Simulation summary

| compound | system | theory | remark | result |
|---|---|---|---|---|
| thermal ALD of RuAl on Al/Ru-terminated RuAl(110) from Ru(Me-amd)2(CO)2, then Al(CH3CH(CH2)CH3)3 | doses: 10 Pa for 2 s then 100 Pa for 10 s, with 5 s purges, Me-amd: N,N'-dimethylacetamidinate | a mean-field microkinetic model on rev-vdW-DF2 (worse than guessing on published processes) | this model missed its lab check; the precursor already loosens a ligand as it lands; the model has no sink for the precursor's carbon, so any that stays limits growth; no growth of RuAl, with solid C favoured; that may be false, as this functional puts deposition too far uphill | net areal density of Al atoms added per cycle at 100 °C 0.00 atoms/nm²; net areal density of Ru atoms added per cycle at 100 °C 0.00 atoms/nm²; net areal density of Al atoms added per cycle at 200 °C 0.0055 atoms/nm²; net areal density of Ru atoms added per cycle at 200 °C 0.00 atoms/nm²; net areal density of Al atoms added per cycle at 300 °C 0.020 atoms/nm²; net areal density of Ru atoms added per cycle at 300 °C 0.00 atoms/nm² |
| thermal ALD of CuAl2 on Al/Cu-terminated θ-CuAl2(101) from Cu(hfac)(vtms), then AlI3, then H2 | doses: 10 Pa for 2 s then 100 Pa for 10 s then 100 Pa for 10 s, with 5 s purges, hfac: hexafluoroacetylacetonate, vtms: vinyltrimethylsilane, SiC5H12 | a mean-field microkinetic model on optB88-vdW//rev-vdW-DF2 (worse than guessing on published processes) | this model missed its lab check; the precursor already loosens a ligand as it lands; the model has no sink for the precursor's carbon, so any that stays limits growth; saturation is unsure, as dense layers rebuild the surface; no growth of CuAl2; that may be false, as this functional puts deposition too far uphill; not yet steady | net areal density of Al atoms added per cycle at 400 °C 0.00 atoms/nm²; net areal density of Cu atoms added per cycle at 400 °C 0.014 atoms/nm² |